DFT-PBEsol run on Hf3V2In (Cmmm) finished: bulk modulus = 117 GPa
PET-MAD-S 1.6 (machine-learned potential) run on rhombohedral Cl6 K1 Na1 Sn2 (R3) finished: bulk modulus = 8 GPa